Computed values

Ti2MoCo [P4/mmm]
functional: PBE
density of states within about 0.2 eV of the Fermi level: 0.939 states/eV per atom
mean Fermi velocity: 2.947 10⁵ m/s
spin polarisation near the Fermi level: -5.03 %
largest spin moment on one atom: 0.487 μB

K2BiAsSnS6 [P3], biaxial ε∥ = +1%, (0001) plane
functional: PET-OMat-S (machine-learned potential)
energy relative to the unstrained cell: 1.287 meV/atom
mean in-plane stress, positive in tension: 0.736 GPa

zirconium titanium silicide ZrTiSi4 [F222]
functional: PET-OMAD-S (machine-learned potential)
volume: 15.1 Å³/atom

CuPt-ordered InGaAs2 [R3m]
functional: PET-OMat-S (machine-learned potential)
volume: 26.8 Å³/atom

barium hafnium sulfide BaHfS2 [R3m]
functional: PBEsol
formation energy: -1.18 eV/atom

WMoO6 [Pmm2], +1% biaxial strain in the (010) plane
functional: PBE
remark: doubtful: the gap is so narrow that the bands may be inverted
mean electron effective mass: 0.23 m_e

SnCdSSe, sheet, +0.8% biaxial strain in its plane
functional: PBEsol
lowest optical phonon at the zone centre (negative if imaginary): 61.62 cm⁻¹

GeTiO4 [Cmmm], cell parameters taken from GeSiO4
functional: GW (G₀W₀@PBE)
calculated band gap: 3.42 eV